Calculated properties

Task: estimate the LDA result for a neutral Si vacancy (site 3 of 8) in HfTi2WSi8 [Pm] (24-atom cell).
Answer: mean radial shift ⟨Δr⟩ of the defect's first neighbours (negative if inward) -0.041 Å and maximum change in position of a host atom 0.203 Å

Task: estimate the GGA-PBE result for a neutral O monovacancy (site 2 of 4) in ordered Hf0.5Zr0.5O2 [#7] (periodic cell with 24 atoms).
Answer: mean radial shift ⟨Δr⟩ of the defect's first neighbours (negative if inward) 0.002 Å and maximum change in position of a host atom 0.064 Å

Q: What does PBE+D3(BJ) give for a neutral W monovacancy (next to 6 Se) in ordered W0.5Mo0.5SSe [#156] (periodic cell with 36 atoms)?
A: The mean radial shift ⟨Δr⟩ of the defect's first neighbours (negative if inward) is -0.103 Å and the maximum change in position of a host atom is 0.112 Å.

Q: What does GGA-PBEsol give for a neutral N monovacancy (site 6 of 8) in ordered Ge0.5Si2.5N4 [#6] (periodic cell with 28 atoms)?
A: The mean radial shift ⟨Δr⟩ of the defect's first neighbours (negative if inward) is -0.051 Å and the maximum change in position of a host atom is 0.077 Å.

Q: What does GGA-PBEsol give for a neutral W-on-Ta antisite in TaWC [P3m1] (27-atom cell)?
A: The mean radial shift ⟨Δr⟩ of the defect's first neighbours (negative if inward) is 0.001 Å and the maximum change in position of a host atom is 0.017 Å.

Q: What does GGA-PBE give for a neutral Al monovacancy (next to 8 Al, 2 Nb and 2 Ti) in Al6NbTi [#12] (periodic cell with 24 atoms)?
A: The mean radial shift ⟨Δr⟩ of the defect's first neighbours (negative if inward) is -0.017 Å and the maximum change in position of a host atom is 0.076 Å.

Task: estimate the PBE+D3(BJ) result for a neutral Sb vacancy (site 1 of 3) in BiSb3Se2Te4 [Cm] (30-atom cell).
Answer: mean radial shift ⟨Δr⟩ of the defect's first neighbours (negative if inward) -0.062 Å and maximum change in position of a host atom 0.141 Å

Q: What does GGA-PBEsol give for a neutral Si vacancy (site 1 of 4) in Ge3Si5 [Amm2] (32-atom cell)?
A: The mean radial shift ⟨Δr⟩ of the defect's first neighbours (negative if inward) is -0.295 Å and the maximum change in position of a host atom is 0.413 Å.

Q: What does rev-vdW-DF2 give for a neutral S monovacancy (site 4 of 4) in SnW2NbS8 [#187] (periodic cell with 36 atoms) (remark: doubtful: the cells may differ in a second way, such as a distortion that only some of them made, so their differences needn't come from the stated change)?
A: The mean radial shift ⟨Δr⟩ of the defect's first neighbours (negative if inward) is -0.121 Å and the maximum change in position of a host atom is 1.740 Å.

Q: What does GGA-PBE give for a neutral Ge monovacancy (6-fold site) in ordered Sn0.5Ge2.5N4 [#216] (periodic cell with 28 atoms)?
A: The mean radial shift ⟨Δr⟩ of the defect's first neighbours (negative if inward) is 0.151 Å and the maximum change in position of a host atom is 0.182 Å.

Q: What does GGA-PBE give for a neutral O monovacancy (next to 3 Al) in ordered InGa0.5Al0.5O3 [#187] (periodic cell with 30 atoms)?
A: The mean radial shift ⟨Δr⟩ of the defect's first neighbours (negative if inward) is 0.062 Å and the maximum change in position of a host atom is 0.062 Å.

Task: estimate the GGA-PBEsol result for a neutral N monovacancy (next to 6 Zr) in TiZr2N3 [#164] (periodic cell with 24 atoms).
Answer: mean radial shift ⟨Δr⟩ of the defect's first neighbours (negative if inward) 0.037 Å and maximum change in position of a host atom 0.037 Å

Task: estimate the GGA-PBE result for a neutral C monovacancy (site 2 of 2) in Zr4C3N [#166] (periodic cell with 32 atoms).
Answer: mean radial shift ⟨Δr⟩ of the defect's first neighbours (negative if inward) 0.074 Å and maximum change in position of a host atom 0.074 Å

Q: What does GGA-PBEsol give for a neutral Si-on-Zr antisite (site 3 of 3) in ZrSiC2 [#156] (periodic cell with 36 atoms)?
A: The mean radial shift ⟨Δr⟩ of the defect's first neighbours (negative if inward) is -0.212 Å and the maximum change in position of a host atom is 0.261 Å.

Q: What does GGA-PBE give for a neutral Zn monovacancy in zinc monoxide (periodic cell with 36 atoms)?
A: The mean radial shift ⟨Δr⟩ of the defect's first neighbours (negative if inward) is 0.216 Å and the maximum change in position of a host atom is 0.236 Å.

Q: What does GGA-PBEsol give for a neutral La monovacancy in lanthanum pentaphosphide [#11] (periodic cell with 36 atoms)?
A: The mean radial shift ⟨Δr⟩ of the defect's first neighbours (negative if inward) is -0.037 Å and the maximum change in position of a host atom is 0.205 Å.

Task: estimate the PBE+D3(BJ) result for a neutral Se-on-W antisite (site 2 of 2) in W3TaSe8 [#187] (periodic cell with 36 atoms).
Answer: mean radial shift ⟨Δr⟩ of the defect's first neighbours (negative if inward) 0.131 Å and maximum change in position of a host atom 0.189 Å

Task: estimate the GGA-PBEsol result for a neutral In vacancy in InBPAs [P3m1] (36-atom cell).
Answer: mean radial shift ⟨Δr⟩ of the defect's first neighbours (negative if inward) -0.396 Å and maximum change in position of a host atom 0.563 Å

Task: estimate the GGA-PBEsol result for a neutral Ge-on-Si antisite in HfGeSi4N8 [I-4] (28-atom cell).
Answer: mean radial shift ⟨Δr⟩ of the defect's first neighbours (negative if inward) 0.099 Å and maximum change in position of a host atom 0.218 Å

Q: What does r²SCAN give for a neutral Ta vacancy (site 2 of 5) in Ta5NbC3 [P1] (36-atom cell)?
A: The mean radial shift ⟨Δr⟩ of the defect's first neighbours (negative if inward) is 0.065 Å and the maximum change in position of a host atom is 0.089 Å.

Task: estimate the GGA-PBEsol result for a neutral Zn monovacancy (next to 2 Se and 2 Te) in Zn3SeTe2 [#119] (periodic cell with 30 atoms).
Answer: mean radial shift ⟨Δr⟩ of the defect's first neighbours (negative if inward) -0.151 Å and maximum change in position of a host atom 0.260 Å

Task: estimate the GGA-PBEsol result for a neutral Si monovacancy in ordered Hf0.5Zr0.5SiO4 [#12] (periodic cell with 36 atoms).
Answer: mean radial shift ⟨Δr⟩ of the defect's first neighbours (negative if inward) 0.555 Å and maximum change in position of a host atom 0.903 Å

Task: estimate the GGA-PBE result for a neutral O monovacancy in yttrium oxyselenide [#164] (periodic cell with 30 atoms).
Answer: mean radial shift ⟨Δr⟩ of the defect's first neighbours (negative if inward) 0.066 Å and maximum change in position of a host atom 0.076 Å

Q: What does r²SCAN give for a neutral Ni monovacancy in NiNa2O2 [#71] (periodic cell with 35 atoms)?
A: The mean radial shift ⟨Δr⟩ of the defect's first neighbours (negative if inward) is 0.285 Å and the maximum change in position of a host atom is 0.328 Å.